Calculations on zinc-blende aluminum phosphide with RPBE+D4 yield a calculated minimum direct band gap of 3.623 eV. Experiment gives it a smallest direct gap of 3.62 eV.

With SevenNet-l3i5 (machine-learned potential), we obtain for Na$_6$Cl$_5$Br (No. 65) (-1.5% (010) biaxial strain) a cell volume per atom of 23.3 Å³/atom.

With PBEsol, we obtain for SnSi$_2$ (No. 156) a cell volume per atom of 24.5 Å³/atom.

Calculations on CoAgAl (I4mm) (-0.8% uniaxial strain along [001]) with PBE yield an average transverse strain of 0.299 %.